formula; symmetry; case; method; result
SrBaP2O7; Cmc21, No. 36; -; PBEsol ΔSCF; Stokes shift of the Ce³⁺ emission 0.30 eV
fluorite-type strontium dibromide; -; -; PBEsol ΔSCF; Stokes shift of the Ce³⁺ emission 0.13 eV
CaPF6Cl; P-1, No. 2; -; PBEsol ΔSCF; Stokes shift of the Ce³⁺ emission 0.13 eV
Sr3H10B2F2; P-1, No. 2; site: Sr1; PBEsol ΔSCF; Stokes shift of the Ce³⁺ emission 0.47 eV
LaSrBrF4; R3m, No. 160; -; PBEsol ΔSCF; "Stokes shift of the Ce³⁺ emission 0.44 eV; E_CBM − E(Ce³⁺ 5d) 1.09 eV"